We ran TM on LuYO4 (space group Cm) and found that its direction-averaged hole mass mh (harmonic mean) is 2.097 m_e.

When N₂ScY (space group #12) is calculated with r²SCAN, the direction-averaged hole mass mh (harmonic mean) is 0.373 m_e.

We ran vdW-DF-cx on CdInNaS₄Zn (space group #8) (remark: doubtful) and found that its direction-averaged hole mass mh (harmonic mean) is 1.315 m_e.

We ran SOGGA on Ga₃LaN₆Y₂ (space group #5) (remark: doubtful) and found that its direction-averaged hole mass mh (harmonic mean) is 1.714 m_e.

When CdHgZnSe3 (space group Cm) is calculated with r2SCAN+SOC, the direction-averaged hole mass mh (harmonic mean) is 0.131 m_e.

When BaO₈P₂Se (space group #12) is calculated with sX-LDA (remark: doubtful), the direction-averaged hole mass mh (harmonic mean) is 2.401 m_e.

When S₄SiSn₂ (space group #8) is calculated with HSE06 (remark: doubtful: the cells may differ in a second way, such as a distortion that only some of them made, so their differences needn't come from the stated change), the direction-averaged hole mass mh (harmonic mean) is 0.689 m_e.

We ran r²SCAN on Cs₂KLi₃O₁₂Se₃ (space group #44) (remark: doubtful) and found that its direction-averaged hole mass mh (harmonic mean) is 2.540 m_e.

We ran r2SCAN+rVV10 on Hf₂NiPtSi₂ (space group #160) and found that its direction-averaged hole mass mh (harmonic mean) is 0.639 m_e.

We ran mBJ on Ca₆OSSi₂ (space group #12) and found that its direction-averaged hole mass mh (harmonic mean) is 0.342 m_e.

When a sheet of P₂S₆Ti (space group #146) (number of layers: 2) is calculated with EV93, the direction-averaged hole mass mh (harmonic mean) is 1.089 m_e.

When AgAs₂Rb₅ (space group #166) is calculated with GGA-PBEsol, the direction-averaged hole mass mh (harmonic mean) is 1.081 m_e, the GH is 6.76 GPa, the Hill Young's modulus EH is 17.89 GPa, the elastic stiffness coefficient c11 is 30.07 GPa and the elastic stiffness coefficient c12 is 15.27 GPa.